TlTeF₅ in Pnma, (011) surface plane by r²SCAN+rVV10 => specific surface energy 0.28 J m-2
Sc₃GaS in Pnma, (110) surface plane by DFT-r2SCAN => specific surface energy 1.24 J m-2
Cu₂GaAlTe₄ in I-4, (101) surface plane by DFT-r2SCAN => specific surface energy 0.41 J m-2
Rh₈Ir in I4/mmm, (110) surface plane by DFT-r2SCAN => specific surface energy 2.61 J m-2